Calculations on HfZrTi2O8 (P2, monoclinic) (+1.5% uniaxial strain along [010]) with DFT (r2SCAN) yield a mean electron mass of 2.11 m_e.
Calculations on ZrSn2N4 (Pm) with DFT-PBEsol yield a mean electron mass of 0.24 m_e.